Relaxed structures from a DFT study of Rh(hfac)(CO)2 adsorbed on Rh(111) precovered with 2.5 CH3 per nm²

They can include metastable forms and reference structures, such as a clean host or a free molecule. Learned potentials proposed many of the starting structures, and made any amorphous part.

A slab (C11F6H13O4Rh101), relaxed in rev-vdW-DF2 with the first 50 atoms held:
135
Lattice="13.4753 0 0 -6.7377 11.67 0 0 0 25" pbc="T T F"
Rh 0 1.556 6
Rh 2.695 1.556 6
Rh 5.39 1.556 6
Rh 8.085 1.556 6
Rh 10.78 1.556 6
Rh -1.347 3.89 6
Rh 1.348 3.89 6
Rh 4.043 3.89 6
Rh 6.738 3.89 6
Rh 9.433 3.89 6
Rh -2.695 6.224 6
Rh 0 6.224 6
Rh 2.695 6.224 6
Rh 5.39 6.224 6
Rh 8.085 6.224 6
Rh -4.043 8.558 6
Rh -1.347 8.558 6
Rh 1.348 8.558 6
Rh 4.043 8.558 6
Rh 6.738 8.558 6
Rh -5.39 10.892 6
Rh -2.695 10.892 6
Rh 0 10.892 6
Rh 2.695 10.892 6
Rh 5.39 10.892 6
Rh 1.348 0.778 8.2
Rh 4.043 0.778 8.2
Rh 6.738 0.778 8.2
Rh 9.433 0.778 8.2
Rh 12.128 0.778 8.2
Rh 0 3.112 8.2
Rh 2.695 3.112 8.2
Rh 5.39 3.112 8.2
Rh 8.085 3.112 8.2
Rh 10.78 3.112 8.2
Rh -1.347 5.446 8.2
Rh 1.348 5.446 8.2
Rh 4.043 5.446 8.2
Rh 6.738 5.446 8.2
Rh 9.433 5.446 8.2
Rh -2.695 7.78 8.2
Rh 0 7.78 8.2
Rh 2.695 7.78 8.2
Rh 5.39 7.78 8.2
Rh 8.085 7.78 8.2
Rh -4.043 10.114 8.2
Rh -1.347 10.114 8.2
Rh 1.348 10.114 8.2
Rh 4.043 10.114 8.2
Rh 6.738 10.114 8.2
Rh 5.382 0.007 10.33
Rh 0.002 9.325 10.329
Rh -0.002 0.005 10.373
Rh 1.343 2.33 10.374
Rh 4.049 2.334 10.392
Rh 6.749 2.328 10.38
Rh 9.427 2.328 10.361
Rh 12.128 2.322 10.369
Rh 0.002 4.683 10.369
Rh 2.697 4.663 10.361
Rh 5.385 4.657 10.369
Rh 8.082 4.669 10.371
Rh 10.78 4.664 10.358
Rh -1.349 7.018 10.408
Rh 1.336 7.02 10.414
Rh 4.038 6.999 10.358
Rh 6.746 6.989 10.367
Rh 9.434 6.997 10.373
Rh -5.386 9.337 10.354
Rh -2.694 9.329 10.373
Rh 2.687 9.346 10.392
Rh 5.389 9.332 10.36
Rh -4.02 11.656 10.396
Rh 1.355 11.668 10.361
Rh 4.027 11.661 10.37
Rh -0.017 10.887 12.366
Rh 2.672 1.561 12.52
Rh 10.789 1.555 12.51
Rh -1.369 3.868 12.516
Rh 1.337 3.876 12.514
Rh 6.735 3.896 12.518
Rh 9.419 3.873 12.523
Rh -2.711 6.187 12.526
Rh 2.714 6.226 12.511
Rh 5.391 6.217 12.518
Rh -4.079 8.549 12.521
Rh 4.063 8.539 12.516
Rh 6.733 8.552 12.519
Rh -5.418 10.877 12.524
Rh 5.384 10.88 12.523
Rh 5.386 1.564 12.552
Rh 0.011 6.171 12.641
Rh 1.337 8.561 12.609
Rh -0.01 1.549 12.663
Rh 8.057 1.542 12.661
Rh 4.031 3.89 12.658
Rh 8.087 6.219 12.661
Rh -1.366 8.492 12.701
Rh -2.732 10.919 12.72
Rh 2.696 10.883 12.736
Rh -0.896 10.303 14.625
C 8.916 0.085 14.705
C 0.04 1.558 14.745
C 3.952 3.765 14.736
C 0.373 5.739 14.655
C 8.162 6.307 14.74
C -1.619 8.427 14.663
O 1.119 9.492 14.733
C -2.787 11.043 14.681
C 7.762 1.006 14.754
H 1.011 4.853 14.827
C 2.188 10.311 14.769
O 6.493 0.606 14.927
H 9.837 0.546 15.074
H 12.815 0.793 15.111
H 1.059 1.323 15.088
H -0.267 2.553 15.101
H 4.672 3.007 15.076
H 2.937 3.483 15.055
H 4.216 4.755 15.139
H -0.612 5.573 15.115
H 9.006 5.696 15.091
H 7.213 5.907 15.124
H 0.862 6.624 15.089
H 8.296 7.352 15.058
F 3.573 8.419 15.325
F 9.255 2.782 15.482
F 7.105 3.188 15.526
O -2.018 7.735 15.529
F 4.454 10.401 15.612
O -3.47 11.375 15.582
C 8.031 2.215 15.676
C 3.289 9.706 15.654
F 2.871 9.7 16.941
F 7.988 1.82 16.973

A slab (C11F6H13O4Rh101), relaxed in rev-vdW-DF2 with the first 50 atoms held:
135
Lattice="13.4753 0 0 -6.7377 11.67 0 0 0 25" pbc="T T F"
Rh 0 1.556 6
Rh 2.695 1.556 6
Rh 5.39 1.556 6
Rh 8.085 1.556 6
Rh 10.78 1.556 6
Rh -1.347 3.89 6
Rh 1.348 3.89 6
Rh 4.043 3.89 6
Rh 6.738 3.89 6
Rh 9.433 3.89 6
Rh -2.695 6.224 6
Rh 0 6.224 6
Rh 2.695 6.224 6
Rh 5.39 6.224 6
Rh 8.085 6.224 6
Rh -4.043 8.558 6
Rh -1.347 8.558 6
Rh 1.348 8.558 6
Rh 4.043 8.558 6
Rh 6.738 8.558 6
Rh -5.39 10.892 6
Rh -2.695 10.892 6
Rh 0 10.892 6
Rh 2.695 10.892 6
Rh 5.39 10.892 6
Rh 1.348 0.778 8.2
Rh 4.043 0.778 8.2
Rh 6.738 0.778 8.2
Rh 9.433 0.778 8.2
Rh 12.128 0.778 8.2
Rh 0 3.112 8.2
Rh 2.695 3.112 8.2
Rh 5.39 3.112 8.2
Rh 8.085 3.112 8.2
Rh 10.78 3.112 8.2
Rh -1.347 5.446 8.2
Rh 1.348 5.446 8.2
Rh 4.043 5.446 8.2
Rh 6.738 5.446 8.2
Rh 9.433 5.446 8.2
Rh -2.695 7.78 8.2
Rh 0 7.78 8.2
Rh 2.695 7.78 8.2
Rh 5.39 7.78 8.2
Rh 8.085 7.78 8.2
Rh -4.043 10.114 8.2
Rh -1.347 10.114 8.2
Rh 1.348 10.114 8.2
Rh 4.043 10.114 8.2
Rh 6.738 10.114 8.2
Rh -2.686 9.337 10.326
Rh 8.077 9.342 10.328
Rh 2.696 0.008 10.387
Rh 8.076 0.007 10.366
Rh 10.781 0.005 10.352
Rh 1.339 2.325 10.379
Rh 4.044 2.33 10.359
Rh 6.746 2.333 10.368
Rh 9.428 2.341 10.378
Rh 12.122 2.337 10.358
Rh -2.697 4.681 10.369
Rh 0.008 4.665 10.367
Rh 2.696 4.677 10.372
Rh 5.387 4.664 10.373
Rh 8.089 4.676 10.354
Rh -4.04 6.995 10.357
Rh -1.363 6.996 10.386
Rh 1.345 7.005 10.355
Rh 4.049 7.01 10.359
Rh 6.752 7.002 10.38
Rh -0.016 9.322 10.415
Rh 2.691 9.342 10.355
Rh 5.394 9.342 10.414
Rh -6.713 11.658 10.405
Rh -1.364 11.664 10.384
Rh -4.047 8.573 12.362
Rh 5.426 1.58 12.517
Rh 10.755 1.581 12.549
Rh -1.346 3.926 12.516
Rh 6.748 3.911 12.52
Rh 9.427 3.885 12.504
Rh -0.001 6.21 12.507
Rh 5.409 6.212 12.517
Rh 0.027 10.905 12.523
Rh 2.673 10.908 12.508
Rh -0.027 1.576 12.565
Rh 2.697 1.582 12.555
Rh 1.339 3.908 12.565
Rh 4.062 3.911 12.566
Rh 2.702 6.249 12.555
Rh -1.349 8.554 12.605
Rh 1.339 8.571 12.567
Rh 4.05 8.573 12.573
Rh 6.728 8.571 12.555
Rh 5.363 10.896 12.581
Rh 8.085 1.567 12.655
Rh -2.699 6.223 12.725
Rh 8.076 6.268 12.667
Rh -5.401 10.901 12.749
Rh -2.633 10.933 12.68
C 12.013 0.856 14.203
C 2.696 3.168 14.22
C 2.697 7.783 14.211
H 11.109 1.381 14.618
H 3.597 3.688 14.644
H 1.802 8.31 14.636
H 3.598 8.294 14.642
Rh -3.887 9.595 14.624
C -2.504 11.066 14.64
H 5.265 11.498 14.648
H -0.579 1.373 14.651
C 8.086 1.479 14.738
H 2.696 2.143 14.665
H 1.807 3.695 14.659
C 9.707 6.212 14.691
H 2.688 6.754 14.657
C -5.33 10.983 14.72
C 8.363 6.814 14.764
C -2.477 6.873 14.762
O -2.249 8.201 14.756
O 8.138 8.121 14.941
H 9.727 5.176 15.041
H 8.535 0.529 15.066
H 7.048 1.539 15.093
H 8.668 2.329 15.123
F -0.166 6.51 15.348
F 7.454 4.678 15.493
F 6.113 6.409 15.515
O -1.978 11.668 15.509
F -1.519 4.808 15.589
C 7.402 6.026 15.678
C -1.447 6.163 15.652
O -5.769 11.547 15.662
F -1.648 6.512 16.944
F 7.72 6.248 16.979

A slab (C11F6H13O4Rh101), relaxed in rev-vdW-DF2 with the first 50 atoms held:
135
Lattice="13.4753 0 0 -6.7377 11.67 0 0 0 25" pbc="T T F"
Rh 0 1.556 6
Rh 2.695 1.556 6
Rh 5.39 1.556 6
Rh 8.085 1.556 6
Rh 10.78 1.556 6
Rh -1.347 3.89 6
Rh 1.348 3.89 6
Rh 4.043 3.89 6
Rh 6.738 3.89 6
Rh 9.433 3.89 6
Rh -2.695 6.224 6
Rh 0 6.224 6
Rh 2.695 6.224 6
Rh 5.39 6.224 6
Rh 8.085 6.224 6
Rh -4.043 8.558 6
Rh -1.347 8.558 6
Rh 1.348 8.558 6
Rh 4.043 8.558 6
Rh 6.738 8.558 6
Rh -5.39 10.892 6
Rh -2.695 10.892 6
Rh 0 10.892 6
Rh 2.695 10.892 6
Rh 5.39 10.892 6
Rh 1.348 0.778 8.2
Rh 4.043 0.778 8.2
Rh 6.738 0.778 8.2
Rh 9.433 0.778 8.2
Rh 12.128 0.778 8.2
Rh 0 3.112 8.2
Rh 2.695 3.112 8.2
Rh 5.39 3.112 8.2
Rh 8.085 3.112 8.2
Rh 10.78 3.112 8.2
Rh -1.347 5.446 8.2
Rh 1.348 5.446 8.2
Rh 4.043 5.446 8.2
Rh 6.738 5.446 8.2
Rh 9.433 5.446 8.2
Rh -2.695 7.78 8.2
Rh 0 7.78 8.2
Rh 2.695 7.78 8.2
Rh 5.39 7.78 8.2
Rh 8.085 7.78 8.2
Rh -4.043 10.114 8.2
Rh -1.347 10.114 8.2
Rh 1.348 10.114 8.2
Rh 4.043 10.114 8.2
Rh 6.738 10.114 8.2
Rh 4.032 2.339 10.327
Rh 6.746 2.338 10.323
Rh 0.006 0.007 10.356
Rh 10.776 0.004 10.356
Rh -1.348 2.342 10.362
Rh 1.366 2.326 10.421
Rh 9.424 2.325 10.41
Rh -2.69 4.668 10.398
Rh 0.014 4.663 10.361
Rh 2.71 4.657 10.402
Rh 5.388 4.674 10.384
Rh 8.068 4.658 10.392
Rh -4.035 6.998 10.369
Rh -1.358 7.008 10.368
Rh 1.344 7.006 10.352
Rh 4.041 6.995 10.356
Rh 6.74 6.999 10.357
Rh -0.007 9.344 10.357
Rh 2.701 9.334 10.369
Rh 5.39 9.344 10.37
Rh 8.081 9.332 10.373
Rh -2.696 9.352 10.364
Rh -4.028 11.666 10.389
Rh -1.349 11.667 10.357
Rh 1.334 11.666 10.379
Rh 5.39 1.582 12.359
Rh 0.011 1.533 12.539
Rh 9.45 3.904 12.53
Rh 8.112 6.243 12.52
Rh -0.007 6.28 12.507
Rh 2.651 6.256 12.52
Rh -4.04 8.573 12.521
Rh -1.357 8.559 12.505
Rh 1.339 8.578 12.519
Rh -5.387 10.874 12.514
Rh 2.675 10.88 12.512
Rh 2.706 1.564 12.607
Rh 8.077 1.564 12.587
Rh 10.763 1.564 12.571
Rh -1.342 3.939 12.57
Rh 1.292 3.922 12.614
Rh 5.389 6.255 12.55
Rh 4.022 8.576 12.564
Rh 6.749 8.574 12.565
Rh 0.008 10.922 12.641
Rh 5.382 10.908 12.551
Rh 3.977 3.941 12.688
Rh 6.775 3.922 12.701
Rh -2.704 6.251 12.663
Rh -2.692 10.908 12.733
C 12.085 0.744 14.212
C 5.382 7.827 14.215
C 0.217 4.039 14.433
H -0.905 3.885 14.543
H -0.486 1.231 14.647
H 11.192 1.285 14.631
Rh 5.331 2.665 14.615
H 4.481 8.347 14.639
H 6.273 8.353 14.649
O 3.681 1.271 14.749
C 6.825 4.024 14.666
C 3.949 4.119 14.655
C -2.777 6.258 14.746
H 5.381 6.804 14.665
C -1.556 10.941 14.687
H 5.309 11.387 14.659
C -0.193 11.508 14.699
O 6.822 1.157 14.79
C -2.84 11.61 14.766
H 0.434 5.012 14.901
H 0.675 3.224 15.017
H 10.37 5.269 15.099
H -1.771 6.49 15.128
H -3.492 7.023 15.08
H -1.58 9.913 15.06
F 2.055 11.072 15.442
F -5.148 11.284 15.382
O 3.443 4.741 15.523
F 0.66 9.387 15.518
O 7.37 4.573 15.558
F -3.812 9.57 15.634
C 0.755 10.738 15.639
C -3.868 10.924 15.678
F 0.465 11.036 16.931
F -3.65 11.292 16.963

A slab (C11F6H13O4Rh101), relaxed in rev-vdW-DF2 with the first 50 atoms held:
135
Lattice="13.4753 0 0 -6.7377 11.67 0 0 0 25" pbc="T T F"
Rh 0 1.556 6
Rh 2.695 1.556 6
Rh 5.39 1.556 6
Rh 8.085 1.556 6
Rh 10.78 1.556 6
Rh -1.347 3.89 6
Rh 1.348 3.89 6
Rh 4.043 3.89 6
Rh 6.738 3.89 6
Rh 9.433 3.89 6
Rh -2.695 6.224 6
Rh 0 6.224 6
Rh 2.695 6.224 6
Rh 5.39 6.224 6
Rh 8.085 6.224 6
Rh -4.043 8.558 6
Rh -1.347 8.558 6
Rh 1.348 8.558 6
Rh 4.043 8.558 6
Rh 6.738 8.558 6
Rh -5.39 10.892 6
Rh -2.695 10.892 6
Rh 0 10.892 6
Rh 2.695 10.892 6
Rh 5.39 10.892 6
Rh 1.348 0.778 8.2
Rh 4.043 0.778 8.2
Rh 6.738 0.778 8.2
Rh 9.433 0.778 8.2
Rh 12.128 0.778 8.2
Rh 0 3.112 8.2
Rh 2.695 3.112 8.2
Rh 5.39 3.112 8.2
Rh 8.085 3.112 8.2
Rh 10.78 3.112 8.2
Rh -1.347 5.446 8.2
Rh 1.348 5.446 8.2
Rh 4.043 5.446 8.2
Rh 6.738 5.446 8.2
Rh 9.433 5.446 8.2
Rh -2.695 7.78 8.2
Rh 0 7.78 8.2
Rh 2.695 7.78 8.2
Rh 5.39 7.78 8.2
Rh 8.085 7.78 8.2
Rh -4.043 10.114 8.2
Rh -1.347 10.114 8.2
Rh 1.348 10.114 8.2
Rh 4.043 10.114 8.2
Rh 6.738 10.114 8.2
Rh 4.032 2.339 10.327
Rh 6.746 2.338 10.323
Rh 0.006 0.007 10.356
Rh 10.776 0.004 10.357
Rh -1.349 2.342 10.362
Rh 1.366 2.326 10.421
Rh 9.424 2.325 10.41
Rh -2.691 4.668 10.398
Rh 0.014 4.663 10.36
Rh 2.71 4.657 10.402
Rh 5.388 4.675 10.384
Rh 8.068 4.658 10.392
Rh -4.035 6.998 10.369
Rh -1.358 7.008 10.368
Rh 1.344 7.006 10.352
Rh 4.041 6.995 10.356
Rh 6.74 6.999 10.357
Rh -0.007 9.344 10.357
Rh 2.701 9.334 10.369
Rh 5.39 9.344 10.37
Rh 8.08 9.333 10.373
Rh -2.696 9.353 10.364
Rh -4.028 11.666 10.389
Rh -1.349 11.667 10.357
Rh 1.334 11.667 10.379
Rh 5.39 1.582 12.359
Rh 0.01 1.534 12.54
Rh 9.45 3.904 12.53
Rh 8.111 6.243 12.52
Rh -0.008 6.28 12.507
Rh 2.651 6.256 12.52
Rh -4.04 8.574 12.521
Rh -1.357 8.56 12.505
Rh 1.339 8.578 12.519
Rh -5.387 10.875 12.514
Rh 2.675 10.881 12.512
Rh 2.706 1.565 12.607
Rh 8.076 1.564 12.588
Rh 10.762 1.564 12.571
Rh -1.343 3.939 12.57
Rh 1.292 3.923 12.615
Rh 5.389 6.256 12.55
Rh 4.022 8.577 12.564
Rh 6.749 8.574 12.565
Rh 0.008 10.922 12.64
Rh 5.382 10.909 12.552
Rh 3.976 3.941 12.688
Rh 6.775 3.923 12.701
Rh -2.705 6.251 12.662
Rh -2.692 10.909 12.733
C 12.085 0.746 14.212
C 5.381 7.828 14.215
C 0.208 4.054 14.429
H -0.913 3.889 14.54
H -0.487 1.236 14.647
H 11.192 1.287 14.63
Rh 5.33 2.666 14.616
H 4.481 8.348 14.64
H 6.272 8.355 14.649
O 3.679 1.271 14.748
C 6.825 4.024 14.666
C 3.948 4.119 14.656
C -2.788 6.266 14.745
H 5.38 6.805 14.665
C -1.557 10.941 14.688
H 5.311 11.391 14.661
C -0.194 11.508 14.697
O 6.822 1.157 14.785
C -2.842 11.611 14.767
H 0.414 5.032 14.892
H 0.673 3.248 15.018
H 10.413 5.263 15.102
H -1.798 6.556 15.129
H -3.546 6.991 15.074
H -1.582 9.913 15.061
F 2.054 11.075 15.441
F -5.15 11.282 15.379
O 3.44 4.74 15.523
F 0.66 9.388 15.521
O 7.37 4.571 15.559
F -3.812 9.569 15.635
C 0.754 10.739 15.638
C -3.87 10.924 15.677
F 0.464 11.039 16.93
F -3.654 11.293 16.963

A slab (C4H12Rh100), relaxed in rev-vdW-DF2 with the first 50 atoms held:
116
Lattice="13.4753 0 0 -6.7377 11.67 0 0 0 25" pbc="T T F"
Rh 0 1.556 6
Rh 2.695 1.556 6
Rh 5.39 1.556 6
Rh 8.085 1.556 6
Rh 10.78 1.556 6
Rh -1.347 3.89 6
Rh 1.348 3.89 6
Rh 4.043 3.89 6
Rh 6.738 3.89 6
Rh 9.433 3.89 6
Rh -2.695 6.224 6
Rh 0 6.224 6
Rh 2.695 6.224 6
Rh 5.39 6.224 6
Rh 8.085 6.224 6
Rh -4.043 8.558 6
Rh -1.347 8.558 6
Rh 1.348 8.558 6
Rh 4.043 8.558 6
Rh 6.738 8.558 6
Rh -5.39 10.892 6
Rh -2.695 10.892 6
Rh 0 10.892 6
Rh 2.695 10.892 6
Rh 5.39 10.892 6
Rh 1.348 0.778 8.2
Rh 4.043 0.778 8.2
Rh 6.738 0.778 8.2
Rh 9.433 0.778 8.2
Rh 12.128 0.778 8.2
Rh 0 3.112 8.2
Rh 2.695 3.112 8.2
Rh 5.39 3.112 8.2
Rh 8.085 3.112 8.2
Rh 10.78 3.112 8.2
Rh -1.347 5.446 8.2
Rh 1.348 5.446 8.2
Rh 4.043 5.446 8.2
Rh 6.738 5.446 8.2
Rh 9.433 5.446 8.2
Rh -2.695 7.78 8.2
Rh 0 7.78 8.2
Rh 2.695 7.78 8.2
Rh 5.39 7.78 8.2
Rh 8.085 7.78 8.2
Rh -4.043 10.114 8.2
Rh -1.347 10.114 8.2
Rh 1.348 10.114 8.2
Rh 4.043 10.114 8.2
Rh 6.738 10.114 8.2
Rh 2.695 0.013 10.374
Rh 5.394 0 10.352
Rh 8.086 0.01 10.371
Rh 10.776 0.002 10.355
Rh 13.472 -0.001 10.357
Rh 1.34 2.332 10.377
Rh 4.046 2.335 10.357
Rh 6.748 2.329 10.368
Rh 9.432 2.326 10.39
Rh 12.124 2.333 10.361
Rh 0.011 4.661 10.372
Rh 2.694 4.675 10.376
Rh 5.381 4.658 10.377
Rh 8.085 4.661 10.354
Rh 10.78 4.662 10.359
Rh -4.043 7.001 10.356
Rh -1.345 7 10.357
Rh 1.35 7.003 10.358
Rh 4.043 7.005 10.358
Rh 6.735 7.001 10.355
Rh -5.392 9.338 10.356
Rh -2.691 9.338 10.355
Rh 0.012 9.335 10.378
Rh 2.694 9.342 10.36
Rh 5.379 9.343 10.396
Rh 5.409 1.538 12.516
Rh -1.35 3.923 12.526
Rh 6.746 3.893 12.523
Rh 9.434 3.904 12.525
Rh -2.7 6.23 12.528
Rh -0.03 6.213 12.524
Rh 5.423 6.21 12.524
Rh 8.092 6.227 12.526
Rh -4.039 8.552 12.525
Rh -1.353 8.555 12.527
Rh 6.75 8.55 12.528
Rh -5.362 10.87 12.523
Rh -2.69 10.884 12.526
Rh -0.007 10.886 12.525
Rh 2.675 10.901 12.515
Rh -0.011 1.546 12.561
Rh 2.701 1.534 12.567
Rh 10.77 1.569 12.56
Rh 1.335 3.898 12.568
Rh 4.063 3.896 12.567
Rh 2.698 6.238 12.561
Rh 1.327 8.562 12.57
Rh 4.062 8.562 12.57
Rh 5.395 10.871 12.568
Rh 8.082 1.555 12.657
C 12.138 0.79 14.214
C 2.701 3.109 14.209
C 2.681 7.773 14.211
H 11.241 1.31 14.639
H 2.705 2.071 14.637
H 3.601 3.622 14.639
H 1.786 8.302 14.636
H 3.582 8.294 14.63
H 5.392 11.418 14.631
H -0.446 1.295 14.666
C 8.09 1.521 14.741
H 1.808 3.624 14.65
H 2.677 6.749 14.664
H 8.688 0.665 15.09
H 7.053 1.415 15.093
H 8.52 2.464 15.11
